Task: estimate the MACE-MPA-0+D3(BJ) (machine-learned potential) result for trigonal Ga2SeTe in P-3m1.
Answer: shear modulus (Hill average) 19.19 GPa, Young's modulus (Hill average) 47.97 GPa, elastic constant C11 71.13 GPa, elastic constant C12 21.25 GPa, elastic constant C13 14.80 GPa and elastic constant C33 49.54 GPa

Task: estimate the DFT-PBEsol result for orthorhombic Ag5NiSn2 in Pmmn (+0.8% (100) biaxial strain).
Answer: density of states within about 0.4 eV of the Fermi level 0.390 states/eV per atom, energy relative to the unstrained cell 0.796 meV/atom and mean in-plane stress, positive in tension 1.032 GPa